When a neutral In_{Al} center (site 4 of 4) in In2Al2N3Sb [Pm] (32 atoms per supercell) is calculated with DFT (r2SCAN), the mean outward shift of the defect site's first shell of neighbours is 0.208 Å and the largest shift of a host atom is 0.221 Å.
When a neutral v_{P} center in LiBaP [P-6m2] (54 atoms per supercell) is calculated with DFT (r2SCAN), the mean outward shift of the defect site's first shell of neighbours is 0.097 Å and the largest shift of a host atom is 0.102 Å.
When a neutral S_{Se} center in W2SSeTe2 [P3m1] (24 atoms per supercell) is calculated with r2SCAN+rVV10, the mean outward shift of the defect site's first shell of neighbours is -0.030 Å and the largest shift of a host atom is 0.032 Å.
When a neutral Ag_{Y} center in YScAgCu [P4mm] (32 atoms per supercell) is calculated with DFT (r2SCAN), the mean outward shift of the defect site's first shell of neighbours is -0.030 Å and the largest shift of a host atom is 0.352 Å.
We ran DFT (r2SCAN) on a neutral Ti_{Al} center (site 1 of 3) in Ti4TaAl5 [P2/m] (30 atoms per supercell) and found that its mean outward shift of the defect site's first shell of neighbours is -0.014 Å and its largest shift of a host atom is 0.062 Å.
When a neutral Ba vacancy in Ba2Cu4SnSb3 [P-4m2] (30-atom cell) is calculated with DFT (r2SCAN), the mean outward shift of the defect site's first shell of neighbours is -0.050 Å and the largest shift of a host atom is 0.159 Å.
We ran DFT (r2SCAN) on a neutral Ni-on-Pd antisite (next to 4 Au, 4 In and 3 Pd) in PdNiAuIn2 [P3m1] (30-atom cell) and found that its mean outward shift of the defect site's first shell of neighbours is -0.052 Å and its largest shift of a host atom is 0.096 Å.
We ran DFT (r2SCAN) on a neutral W_{Mo} center (next to 8 Mo) in ordered W0.25Mo0.75 [P4/mmm] (32 atoms per supercell) and found that its mean outward shift of the defect site's first shell of neighbours is 0.002 Å and its largest shift of a host atom is 0.002 Å.